DFT results

a Ga vacancy with added H near the interface of SiO2 on the polar faces of GaN, 3.3 Å into the GaN from interface 1, the Ga face, (0001), of GaN against SiO2 / HSE06 (remark: one site in one model; a metastable level; the defect moves or rebonds away from this site; an unsure charge correction; this method missed its lab check) / defect transition level (+4/+3) above EV of GaN: 0.58 eV